Computed values

- BaO4S in P4_2/mcm: DFT (r2SCAN) energy of formation -2.26 eV/atom; vs measured: BaO4S (Pnma): formation enthalpy -1473.2 kJ/mol (298 K)
- N5W3 in Cm: DFT (r2SCAN) energy of formation -0.49 eV/atom
- Cs4S4V in P4_2/nmc: r²SCAN+rVV10 energy of formation -1.39 eV/atom
- HfMoSe6Ta in P-1: r²SCAN+rVV10 energy of formation -1.04 eV/atom
- AlMnScSe4 in P3m1: r²SCAN+rVV10 energy of formation -1.26 eV/atom
- Ag2HfO5V in P-3: r²SCAN+U energy of formation -2.18 eV/atom
- As4BaFe6O20 in Pm: r²SCAN+U energy of formation -1.59 eV/atom
- O7SiTa2 in C2: r²SCAN+rVV10 energy of formation -3.10 eV/atom